Computed values

| compound | space group | method | static dielectric constant |
|---|---|---|---|
| monoclinic copper titanium oxide Cu2Ti3O8 | C2/m, No. 12 | r²SCAN+U, with HSE06's ε∞ | 32.0 |
| monoclinic HgGe(PO4)2 | C2/m, No. 12 | HSE06 | 7.1 |
| orthorhombic Ba2SiO4 | Pnma, No. 62 | r²SCANh | 15.6 |
| SrAl2O4 | P21 | r²SCANh | 8.7 |